Calculated properties

* Ag8Al (I4/mmm), (001) surface, 6.1 Å film: HSE06 work function 4.2 eV
* monoclinic Zr3TiTe8 (C2/m, No. 12), F_i^{×}, 24-atom cell: HSE03 density of states within about 0.4 eV of the Fermi level 0.218 states/eV per atom